{"formula": "Nb₂OsK₃O₉", "sg": "Cmcm", "xc": "r2SCAN", "calculated energy gap [eV]": 0.69}
{"formula": "Bi2ZnFe2O7", "sg": "P21", "xc": "r²SCAN+rVV10", "average volume per atom [Å3/atom]": 13.8}
{"formula": "MgZn3Al4O10", "sg": "Pmc21", "case": "no spin", "xc": "r2SCAN", "calculated smallest valence-to-conduction band separation at the same k-point [eV]": 2.27}
{"formula": "ordered Rb₀.₅Li₀.₅NO₃", "sg": "Pc", "xc": "r2SCAN", "total magnetic moment per atom [μB per atom]": 0.00}